Computed values

We ran rev-vdW-DF2//r2SCAN+rVV10 on the reaction O-SiMe2(OMe)* + O3 → O-SiMe(OMe)(OOOMe)* (oxidant's insertion; following O-H* + SiMe2(OMe)2 → O-SiMe2(OMe)* + MeOH; the grafted Si is bonded to one O of the surface) on α-cristobalite SiO2(101) with 4.9 Q3 silanols (single Si-OH) per nm² (1.63 nm² cell) (remark: not checked against measurements; a lower path may exist; one determinant describes ozone poorly) and found that its barrier height referenced to the adsorbed state is 1.02 eV, its ΔE_TS with reactants at infinite separation as reference is 0.75 eV, its E_a,rev is 3.48 eV and its E_a,overall (largest energy increase from any state to a later one) is 1.02 eV.
When the reaction SiH2Cl* → SiHCl* + H* (decomposition of an adsorbed fragment; the group's H moves to a surface Si atom that is two bonds from its site) at the two atoms of one dimer (Si-SiH2Cl and Si-Cl) on otherwise clean 2×1-reconstructed Si(001) under an in-plane strain of +1.5% (2.44 nm² cell) is calculated with HSE06-D3(BJ)//r2SCAN+rVV10 (remark: r2SCAN+rVV10 missed its lab check on barriers; a bare dimer is flat rather than buckled in some state; a spin crossing wasn't calculated; on this stretched face a flat dimer may be lower; the reference surface relaxed to a lower form), the ΔE‡ is 1.07 eV.
When the ligand transfer Cl* + HBr → Br* + HCl, which hands Br to a top Ni atom (originally bonded to 5 Cl) on (10-14) facet of NiCl2 (1.44 nm² cell) is calculated with rev-vdW-DF2//r2SCAN+rVV10 (remark: r2SCAN+rVV10 missed its lab check on barriers; the saddle may be that of another motion), the E(TS) − E(adsorbed state) is 1.15 eV, the saddle-point energy relative to the separated reactants is 0.82 eV and the activation energy of the reverse reaction, measured from the adsorbed products is 0.18 eV.
We ran HSE06-D3(BJ)//r2SCAN+rVV10 on the ligand transfer F* + SOCl2 → Cl* + SOFCl, which hands Cl to a top Si atom (originally bonded to 3 N and 1 F) on β-Si3N4(0001) surface terminated with 6.0 F and 6.0 NH per nm² (1.50 nm² cell) (remark: r2SCAN+rVV10 missed its lab check on barriers; a lower path may exist) and found that its E(TS) − E(adsorbed state) is 2.87 eV, its saddle-point energy relative to the separated reactants is 2.37 eV, its activation energy of the reverse reaction, measured from the adsorbed products is 2.19 eV and its overall activation barrier including product desorption (maximum energy increase from any state to a subsequent one) is 2.87 eV.
When the ligand transfer F* + Al(CH3)3 → CH3* + AlF(CH3)2, which hands CH3 to a top Zr atom (originally bonded to 6 F) on β-phase ZrF4(-111) (1.80 nm² cell) is calculated with ωB97M-V//r2SCAN+rVV10 (remark: r2SCAN+rVV10 missed its lab check on barriers; a higher saddle may lie on the way; a lower path may exist), the E(TS) − E(adsorbed state) is 0.35 eV, the saddle-point energy relative to the separated reactants is -0.48 eV and the activation energy of the reverse reaction, measured from the adsorbed products is 0.72 eV.
When the etch step HF(g) → F (on 1 Ga) + H (on 1 Sb) (HF splitting its H-F bond, starting over Ga and Sb) on adsorbate-free GaSb(110) (1.58 nm² cell) is calculated with HSE06-D3(BJ)//r2SCAN+rVV10 (remark: not checked against measurements), the E_act (adsorbed reactants → TS) is 0.63 eV, the saddle-point energy relative to the separated-reactant asymptote is 0.23 eV and the E_a,rev is 0.56 eV.
When the etch step H2O2(g) → H2O (near the surface, with no covalent bond to it) + O (on the site's own Ge and its neighbour Si), with the surface's Ge-Si (the named bond) parted (the first reaction of H2O2 near the Ge-Si dimer bond of (*Si)2(*SiH)GeH) on Si0.5Ge0.5(100)-(2×1) slab with every dimer atom bonded to a single H (near the site: one Si atom starts bonded to H at 1.49, Ge at 2.38, Ge at 2.39, Ge at 2.44 Å, 1.22 nm² cell) is calculated with HSE06-D3(BJ)//r2SCAN+rVV10 with a ωB97M-V cluster correction (remark: r2SCAN+rVV10 missed its lab check on barriers; another bond may react more easily; one random arrangement of the alloy), the E(TS) − E(adsorbed state) is 1.31 eV, the saddle-point energy relative to the separated reactants is 1.07 eV, the reverse reaction barrier is 5.87 eV and the E_a,overall (largest rise from any state to a later one) is 1.31 eV.
We ran HSE06-D3(BJ)//r2SCAN+rVV10 on the reaction O-H* + MoO2Cl2 → O-MoO2Cl* + HCl (first ligand exchange) on hydroxylated monoclinic HfO2(-111) surface bearing 2.3 terminal OH, 2.3 bridging OH and 2.3 H2O per nm² (1.31 nm² cell) (remark: r2SCAN+rVV10 missed its lab check on barriers; other bonds change too; the saddle covers only part of the step) and found that its E_act (adsorbed reactants → TS) is 0.66 eV, its saddle-point energy relative to the reactant asymptote is -1.60 eV, its reverse activation energy from an intermediate is 0.89 eV and its overall E_a (max. rise from any state to a later state, incl. desorption) is 0.98 eV.
We ran ωB97M-V//r2SCAN+rVV10 on the reaction O-Sn(NMe2)3* + H2O → O-Sn(NMe2)2(OH)* + HNMe2 (co-reactant's ligand exchange; following O-H* + Sn(NMe2)4 → O-Sn(NMe2)3* + HNMe2; the grafted Sn is bonded to one O and one OH of the surface) on β-Ga2O3(010), hydroxylated, terminal OH 5.8 nm⁻², bridging OH 5.8 nm⁻² (1.37 nm² cell) (remark: r2SCAN+rVV10 missed its lab check on barriers; a higher saddle may lie on the way; the reference surface relaxed to a lower form; the saddle may be that of another motion) and found that its barrier height referenced to the adsorbed state is 1.40 eV, its ΔE_TS with reactants at infinite separation as reference is 0.58 eV and its reverse reaction barrier relative to the adsorbed product state is 0.58 eV.
We ran r2SCAN+rVV10 on the reaction Sn(NMe2)4 → Sn(NMe2)3* + NMe2* (dissociative adsorption) on bare anatase TiO2(101) (1.16 nm² cell) (remark: this method missed its lab check on barriers; crowded by its periodic images) and found that its E_act (adsorbed reactants → TS) is 0.14 eV, its saddle-point energy relative to the reactant asymptote is -2.44 eV, its E_a,rev is 0.05 eV and its overall ΔE‡ (greatest rise from any state to any that follows it) is 0.14 eV.
When the reaction N-H* + Ti(NMe2)4 → N-Ti(NMe2)3* + HNMe2 (first ligand exchange) on (10-10) surface of GaN with one NH2 group on each outermost gallium atom and one hydrogen atom on each outermost nitrogen atom (0.99 nm² cell) is calculated with HSE06-D3(BJ)//r2SCAN+rVV10 (remark: r2SCAN+rVV10 missed its lab check on barriers), the E_act (adsorbed reactants → TS) is 0.79 eV, the saddle-point energy relative to the reactant asymptote is -0.11 eV and the reverse barrier height measured from the adsorbed product state is 0.25 eV.
When the etch step (*C)3Si• + HCl(g) → (*C)3SiCl + H(g) (the dangling bond taking Cl from HCl) on H-terminated 4H-SiC(0001) (one H per surface Si atom) (0.98 nm² cell) is calculated with rev-vdW-DF2//r2SCAN+rVV10 (remark: r2SCAN+rVV10 missed its lab check on barriers; on the hexagonally stacked one of this polytype's two terraces; semilocal DFT tends to lower or remove radicals' barriers), the E_act (adsorbed reactants → TS) is 0.31 eV, the saddle-point energy relative to the separated-reactant asymptote is 0.17 eV, the activation energy of the reverse reaction starting from the adsorbed products is 0.33 eV and the overall E_a (max. rise from any state to a later one, incl. desorption) is 0.31 eV.
When the etch step (*Ge)GeF3 + HCl(g) → *GeH + GeClF3(g) (HCl breaking the last Ge-Ge back bond; once the site has reacted with 2 F2) on germanium (100) surface in the 2×1 reconstruction with one fluorine atom at each end of every dimer (1.28 nm² cell) is calculated with RPBE//r2SCAN+rVV10 (remark: r2SCAN+rVV10 missed its lab check on barriers; other bonds change too), the E_act (adsorbed reactants → TS) is 1.53 eV and the saddle-point energy relative to the separated-reactant asymptote is 1.76 eV.
When the reaction PH2C(CH3)3(g) → PHC(CH3)3* + H* (dissociative adsorption) at two atoms of one trimer (bare As and bare As) on (2×2) reconstruction of clean InAs(111)B (1.92 nm² cell) is calculated with RPBE//r2SCAN+rVV10 (remark: r2SCAN+rVV10 missed its lab check on barriers; a lower path may exist), the barrier height referenced to the adsorbed state is 1.45 eV, the ΔE_TS with reactants at infinite separation as reference is 1.68 eV, the E_a,rev is 1.12 eV and the E_a,overall (largest energy increase from any state to a later one) is 1.68 eV.
We ran r2SCAN+rVV10 on the reaction AsH3(g) → AsH2* + H* (dissociative adsorption; AsH2 goes to the Al atom and H to the Sb atom) at two bonded surface atoms (bare Al and bare Sb) on adsorbate-free AlSb(110) (1.61 nm² cell) (remark: this method missed its lab check on barriers; a higher saddle may lie on the way) and found that its barrier height referenced to the adsorbed state is 0.99 eV, its ΔE_TS with reactants at infinite separation as reference is 0.19 eV and its E_a,rev is 0.54 eV.
We ran HSE06-D3(BJ)//r2SCAN+rVV10 on the reaction InCH3(g) + NH2* → NH(InH(CH3))* (insertion in a surface bond) at a surface Al atom on H-precovered AlN(0001), reaction site excepted (H on three top atoms in four, a neighbouring Al bears H, 1.00 nm² cell) (remark: not checked against measurements; a higher saddle may lie on the way; a lower path may exist; the path was followed in a higher electronic state; the surface rearranged as it relaxed) and found that its barrier height referenced to the adsorbed state is 3.10 eV, its ΔE_TS with reactants at infinite separation as reference is 0.42 eV and its E_a,rev is 1.93 eV.